We ran PBEsol+DMFT on MnCdGe₂As₄ (I-4) and found that its highest long-lived on-site d-electron moment in the paramagnetic (PM) phase is 4.235 μ_B and its max. d-shell μ_inst is 4.299 μ_B.

When Ag₂SbF₈ (C2/m) is calculated with OFR2, the mean density of states in a window of roughly ±0.4 eV centred on E_F is 0.268 states/eV per atom.

When Pt5NiSb (P4/mmm) is calculated with DFT-LDA (remark: doubtful: it includes the strain energy of another functional's geometry), the ΔH_f is -0.11 eV atom⁻¹.

We ran r²SCAN on ZrPt₄Au₄ (I4/mmm) and found that its atomic volume is 16.7 A^3/atom.